Formula & Case & Method & Remark & Closest-approach distance at 1000 eV [Å] & Closest-approach distance at 3000 eV [Å] \\
\hline
an isolated pair of neutral Ag and Sb atoms & lowest electronic state found, head-on collision, by centre-of-mass energy & scalar-relativistic ωB97M-V & not checked against measurements & 0.720 & 0.521 \\